Formula & Symmetry & System & Functional & Remark & Result \\
\hline
H/Si(111) (initially one H atop each surface Si) with 1.7 × 10¹⁴ cm⁻² of added HCl & - & recoil ejection of Cl from the surface, Cl atom 0.26 Å below the topmost atom, with 1 Cl-Si bond to the surface, 4.911 eV recoil along the outward surface normal, 1.15 nm² cell, 0 K, single trajectory & r2SCAN molecular dynamics & - & force pulling the Cl back (at 10.28 fs) 2.64 eV/Å; force pulling the Cl back (at 22.83 fs) 2.27 eV/Å; force pulling the Cl back (at 38.23 fs) 1.73 eV/Å; force pulling the Cl back (at 55.83 fs) 0.98 eV/Å; force pulling the Cl back (at 80.03 fs) 0.37 eV/Å \\
amorphous oxide of In and Zn in the atomic ratio 1:5 & - & In atom (bonded to 4 O; to 6 O without the defect; 2.59 Å from the defect) at an O vacancy (charge 0; the missing O was bonded to 3 In and 2 Zn; nearest metals In at 1.5 Å, Zn at 2.2 Å, Zn at 2.3 Å, In at 2.6 Å and In at 2.6 Å) & r2SCAN & not checked against measurements; a learned potential made the glass; with the core hole its sign may differ & initial-state In 1s binding-energy shift (relative to its element's mean in the defect-free film) 0.55 eV; initial-state In 1s binding-energy shift (relative to the same atom without the defect) 0.74 eV \\
Ru(0001) (clean surface) & - & surface Ru atom (bonded to 9 Ru, and to O of the adsorbate; 0.1 Å above the adsorbate-free surface's top heavy atom) beside intact adsorbed N2O, surface coverage 0.99 nm⁻² & RPBE ΔSCF on r2SCAN+rVV10 geometries & at best metastable, as a reacted form is lower & core-level Ru 3d5/2 binding energy (from the Fermi level, calibrated to one measured line) 279.84 eV; core-level Ru 3d5/2 binding-energy shift (relative to the substrate's own line) -0.15 eV \\
a-InGaZnO4 obtained at a quenching rate of 270 K ps⁻¹ & - & O atom (bonded to 1 In, 1 Ga and 1 Zn; 3.39 Å from the defect) at interstitial H (charge -1; as a hydroxyl; nearest metals Ga at 2.3 Å, Ga at 2.8 Å, In at 3.3 Å, In at 3.3 Å and In at 3.6 Å) & r2SCAN & not checked against measurements; a learned potential made the glass; metals trap two of the electrons, and in HSE06 such forms are almost never as stable as charge +1; without the cell's charged background, about 0.2 eV higher per unit of positive charge; with the core hole its sign may differ & initial-state O 1s binding-energy shift (relative to its element's mean in the defect-free film) -0.32 eV; initial-state O 1s binding-energy shift (relative to the same atom without the defect) -0.06 eV \\
InP (F-43m) at 6.25% Cd occupancy of the In site (1.2×10²¹ Cd atoms per cm³) & - & neutral dopant repeated periodically, cell clamped at the dopant-free r2SCAN+rVV10 lattice, SO coupling ignored & HSE06 on r2SCAN geometries & not checked against measurements & Fermi level below the valence band edge 0.266 eV; Fermi level below the conduction band edge 1.623 eV \\
the gas-phase dissociative ionization e⁻ + TeOBr → TeO⁺ + Br + 2 e⁻ & - & - & B2GP-PLYP-D3(BJ)//ωB97X-D3(BJ) & not checked against measurements & thermochemical threshold energy at 0 K 11.07 eV \\
gas-phase reaction [Ti(NCO)4]2 → 2 Ti(NCO)4 & - & - & PBE0-D3(BJ) & not checked against measurements & dissociation enthalpy at 298 K 45.8 kJ/mol; reaction entropy at 298 K and 1 bar 178 J/(mol K) \\
4H-carborundum & - & N_i & DD-RSH-CAM & a lower state may be missing; this method missed its lab check on levels & zero phonon line (hole capture at charge -1) 2.22 eV; relaxation energy (hole capture at charge -1) 1.35 eV; mean phonon energy (hole capture at charge -1) 63 meV; classical barrier to nonradiative capture (hole capture at charge -1) 0.14 eV; emission peak if radiative (hole capture at charge -1) 0.87 eV; emission width at 300 K (hole capture at charge -1) 0.75 eV \\
isolated In atom on defective free-standing ML 1T-HfSe2 (one V_Se, upper Se sublayer) & - & - & rev-vdW-DF2 on r2SCAN+rVV10 geometries & not checked against measurements; assumes that the spin changes freely & barrier to pass through the sheet from where it lands (from above) 2.80 eV; barrier to pass through the sheet from where it lands (from below) 2.67 eV \\
wurtzite GaN doped with 16.7% Gd on the cation sites & - & (0001)-oriented film at -2% biaxial strain, single Ga40Gd8N48 special quasirandom structure & LDA & the same calculation in HSE06 missed its lab check; 4f levels left out & calculated band gap (counting any defect levels) 1.97 eV \\
aluminium diboride & P6/mmm, No. 191 & - & HSE06 & not checked against measurements & ballistic conductance per area (across the (0001) plane) 0.995 ×10¹⁵ S/m²; ballistic conductance per area (across the (10-10) plane) 0.751 ×10¹⁵ S/m²; ballistic conductance per area (across the (11-20) plane) 0.713 ×10¹⁵ S/m²; ballistic conductance per area (across the (10-11) plane) 0.815 ×10¹⁵ S/m²; ballistic conductance per area (mean over all planes) 0.814 ×10¹⁵ S/m² \\
the reaction ZnF* → Zn* + F* on W(110) & - & - & RPBE//rev-vdW-DF2 & - & activation barrier from the adsorbed reactant 0.02 eV \\